| crystal | case | theory | remark | ΔEsw (switching barrier) [meV per formula unit] |
|---|---|---|---|---|
| wurtzite Al0.75Sc0.25N with Ga on 16.7% of the cation sites | stress-free, one quasi-random Al28Sc12Ga8N48 cell, lowest unconstrained path found for polarization reversal in 48 formula units | DFT-r2SCAN | not checked against measurements | 76.3 |
| Y-substituted wurtzite Al0.75Sc0.25N (16.7% cation-site substitution) | (0001) film, εxx = εyy = +1%, single SQS cell (Al28Sc12Y8N48), lowest unconstrained switching pathway found, 48 f.u. switched | DFT-PBEsol | not checked against measurements | 38.9 |